Formula; Case; Functional; Remark; Result
initially bare GaN(10-10), after adsorbing 6.1 F per nm²; reaction F(g) → F(surface), 0.99 nm² cell; r²SCAN+rVV10; "not checked against measurements; a rebuilt layer, which a real surface needn't reach"; ΔEr averaged over coverage from 0 to this value -4.19 eV
gaseous ZnBr⁻; singlet, anion of: zinc monobromide; ωB97X-D3(BJ); -; "ZPVE 0.009 eV; harm. freq. 149 1/cm"
gas-phase DEA reaction SiHFI2 + e⁻ → SiFI2 + H⁻; -; ωB97M-V//ωB97X-D3(BJ); not checked against measurements; thermochemical onset at 0 K 2.98 eV
interstitial O2 molecule in In2O3 (amorphous); -; HSE06; "a learned potential made the glass; not checked against measurements, and a related check on crystals missed"; standard deviation over sites beside voids of the effective correlation energy U 0.59 eV